Formula & Symmetry & System & Functional & Remark & Result \\
\hline
ordered inverse spinel zinc orthostannate & P4122, #91 & molybdenum interstitial & r²SCAN with HSE06 band edges & a lower state may be missing; the guest may have taken a host atom's site; an unsure finite-size correction; such peaks were too low in GaN & PL peak position for radiative hole capture by the +3 charge state 1.03 eV \\
cubic lanthana & - & tantalum interstitial & r²SCAN with HSE06 band edges & a lower state may be missing; an unsure finite-size correction; a charge may not be stable; such peaks were too low in GaN & PL peak position for radiative hole capture by the +4 charge state 2.08 eV \\
Mg3CdTe4 & P-43m, #215 & arsenic dopant on a cadmium site, an ordered alloy & r²SCAN+rVV10 with HSE06 band edges & such peaks were too low in GaN & PL peak position for radiative hole capture by the 0 charge state 0.82 eV \\
HfZrO4 (HZO) & P21, #4 & erbium dopant on a zirconium site, an ordered alloy & r²SCAN with HSE06 band edges + a polaron self-interaction correction & a charge may not be stable; such peaks were too low in GaN; this method missed its lab check on levels & E_em (radiative e⁻ capture, initial charge 0) 3.91 eV \\
Zn4SeS3 & P-43m, #215 & silicon dopant on a sulfur site, an ordered alloy & r²SCAN with HSE06 band edges & such peaks were too low in GaN & PL peak position for radiative hole capture by the -1 charge state 1.31 eV \\
ZrSiO4 & I41/amd & Sr on Si's site & r²SCAN with HSE06 band edges + a polaron self-interaction correction & a charge may not be stable; such peaks were too low in GaN & E_em (radiative e⁻ capture, initial charge -1) 2.24 eV \\
cubic Sc2O3 & Ia-3 & Be on Sc's site, on the 24d site with 6 O neighbours at a mean 2.12 Å & r²SCAN with HSE06 band edges + a polaron self-interaction correction & a charge may not be stable; such peaks were too low in GaN; this method missed its lab check on levels & E_em (radiative e⁻ capture, initial charge 0) 3.16 eV \\
Al7BN8 & Cm & Re on B's site, an ordered alloy & r²SCAN with HSE06 band edges & such peaks were too low in GaN & E_em (radiative e⁻ capture, initial charge +2) 2.11 eV \\